First-principles data

| Crystal | Symmetry | System | Functional | Remark | net magnetization [μB per atom] |
|---|---|---|---|---|---|
| orthorhombic FeRh$_{2}$Al$_{8}$ (001) | Immm | film thickness 5.3 Å | r²SCAN+rVV10 | not the ground state; doubtful | 0.1 |
| orthorhombic Fe$_{2}$Co$_{5}$Si (100) | Pbam | film thickness 12.0 Å | r²SCAN | - | 1.7 |
| trigonal TlCoBiCl$_{6}$ (11$\bar{2}$0) | P312 | film thickness 13.4 Å | GGA-PBEsol | - | 0.3 |
| rhombohedral Fe$_{2}$PtNi | R$\bar{3}$m | - | GGA-PBEsol | - | 1.6 |